amorphous In-Ga-Zn oxide (In:Ga:Zn = 3:1:2), O atom (bonded to 4 In; 3.82 Å from the defect) at interstitial H (charge -1; as a hydroxyl; nearest metals In at 2.7 Å, In at 2.8 Å, In at 2.8 Å, Ga at 2.9 Å and Zn at 3.3 Å) by r²SCAN (remark: not checked against measurements; a learned potential made the glass; it may ionize in a larger cell; metals trap two of the electrons, and in HSE06 such forms are almost never as stable as charge +1; without the cell's charged background, about 0.2 eV higher per unit of positive charge; with the core hole its sign may differ) => initial-state ΔBE(O 1s) vs. the O mean in the defect-free film -0.28 eV, change in the atom's initial-state O 1s binding energy on introducing the defect 0.02 eV
amorphous MoO₃ slab with a surface OH density of 4.1 per nm², modeling the native oxide on molybdenum, trimethoxy(propyl)silane adsorbed, 1.46 nm² cell by transition-state theory on r2SCAN+rVV10 (remark: not checked against measurements; one patch of a glass that a learned potential made) => Arrhenius Ea for molecular desorption at 250 °C 1.01 eV, base-10 logarithm of the Arrhenius A factor for non-dissociative desorption in s⁻¹ at 250 °C 19.7, log10 of the molecular desorption rate constant in s⁻¹ at 150 °C 7.6, log10 of the molecular desorption rate constant in s⁻¹ at 250 °C 10.0, log10 of the molecular desorption rate constant in s⁻¹ at 350 °C 11.5, log10 of the molecular desorption rate constant in s⁻¹ at 450 °C 12.6